Calculated properties

| formula | symmetry | case | method | mean distance from C to 3 B neighbours (for the defect's C) [Å] |
|---|---|---|---|---|
| BN | F-43m | C on N's site next to a vacancy of N, charge 0, Cs symmetry | HSE06 at r²SCAN's lattice | 1.541 |